Computed values

Task: estimate the optB88-vdW+U result for chromium diarsenide (#194) (remark: without LO-TO splitting).
Answer: ω_max(Γ) 370 cm^-1